Computed values

RPBE ΔSCF on r²SCAN+rVV10 geometries run on bare Ru(0001), Ni atom (bonded to 4 C, and to 3 Ru of the surface) of intact adsorbed NiCp2, coverage 0.99 per nm² (remark: not checked against measurements; partly dissociated, with a bond stretched by over 18%; less sure for a transition metal in a compound) finished: Ni 2p3/2 BE shift from Ni with 4 bonded C neighbors in Ni(CO)4 vapor (WF of the adsorbate-free surface added) = -4.22 eV